First-principles data

Pb4S3Se (010) surface [P2_1/m], film thickness 4.2 Å; PBEsol; E_vac − E_CBM: 3.16 eV
F4O2Rb2Te (110) surface [C2/m], film thickness 15.6 Å; PBEsol; E_vac − E_CBM: 2.71 eV
PtSe4Ti [C2/m], isolated sheet, N = 3 layers; HSE12 (remark: doubtful: this k-mesh is coarse for a metal); E_vac − E_CBM: 4.63 eV
NbSe2I2, neutral Se vacancy (site 1 of 2) in a sheet, 30-atom cell; r2SCAN (remark: doubtful); E_vac − E_CBM: 4.05 eV
LiZnCl3 [Cmc21], sheet, 2 layers; LDA; E_vac − E_CBM: 3.68 eV
SeTe2 [P6_3mc], isolated sheet, N = 4 layers; TASK (remark: doubtful); E_vac − E_CBM: 5.79 eV
CdMgSe3Zn (11-20) surface [P3m1], film thickness 10.4 Å; HISS; E_vac − E_CBM: 3.60 eV
InS (indium monosulfide) [R-3m], isolated sheet, N = 3 layers; rVV10; E_vac − E_CBM: 5.29 eV
SnGe2 [C2/m], (001) surface, 8.2 Å film, hydrogen-capped; WC; E_vac − E_CBM: 3.70 eV
Rb4OBr2 [I4/mmm], (001) surface, 8.5 Å film; WC; E_vac − E_CBM: 1.52 eV
Rb2TeSe2 [Cmc21], (110) surface, 12.7 Å film; HSE06; E_vac − E_CBM: 2.50 eV
BSe (boron monoselenide) [P-3m1], isolated sheet, 1-layer-thick film; rVV10; E_vac − E_CBM: 2.90 eV